[DFT-PBEsol] Ga4As3Sb [Pmm2], neutral Ga vacancy (next to 4 As), 32-atom cell, from the pure elements (remark: doubtful): formation energy = 3.0 eV
[rVV10] SnPb5S5Te [#156], neutral interstitial Li atom (Li_{i}), 36-atom cell, from the pure elements: formation energy = -0.8 eV
[vdW-DF2] Sn3GeSi6 [#8], neutral vacancy on the Si sublattice (V_{Si}) (site 6 of 6), 30-atom cell, from the pure elements (remark: doubtful: it includes the strain energy of another functional's geometry): formation energy = 0.5 eV
[MACE-MPA-0 (machine-learned potential)] InIrHf [#189], neutral Ir antisite on the In site (Ir_{In}), 27-atom cell, from the pure elements: formation energy = 0.0 eV
[DFT-r2SCAN] PdCuLaSb2 [#129], neutral interstitial B atom (B_{i}), 40-atom cell, from the pure elements: formation energy = 2.2 eV
[DFT-r2SCAN] TiNaCs2F6 [#225], neutral vacancy on the F sublattice (V_{F}), 30-atom cell, from the pure elements (remark: doubtful: it includes the strain energy of another functional's geometry): formation energy = 6.0 eV
[vdW-DF3-opt1] Pt4S4Se3Te [#156], neutral interstitial H atom (H_{i}), 36-atom cell, from the pure elements (remark: doubtful: it includes the strain energy of another functional's geometry): formation energy = 0.4 eV
[OFR2] SnGe6Se3Te4 [Cm], neutral Ge-on-Se antisite (site 1 of 3), 56-atom cell, from the pure elements (remark: doubtful: it includes the strain energy of another functional's geometry): formation energy = 1.6 eV
[r²SCAN+D3(BJ)] Hf3TaN4 [Pmm2], neutral Ta vacancy, 32-atom cell, from the pure elements: formation energy = 2.2 eV
[r²SCAN+rVV10] Sn2SSe [#160], neutral S antisite on the Se site (S_{Se}), 28-atom cell, from the pure elements (remark: doubtful: it includes the strain energy of another functional's geometry): formation energy = -0.1 eV
[r²SCAN+SOC] CoTiGe2 [#129], neutral vacancy on the Ge sublattice (V_{Ge}) (4-fold site), 32-atom cell, from the pure elements (remark: doubtful: it includes the strain energy of another functional's geometry): formation energy = 2.6 eV
[DFT-HSE06] ReRb2Cl6 [#225], neutral vacancy on the Cl sublattice (V_{Cl}), 36-atom cell, from the pure elements (remark: not the ground state; doubtful: it includes the strain energy of another functional's geometry): formation energy = 2.6 eV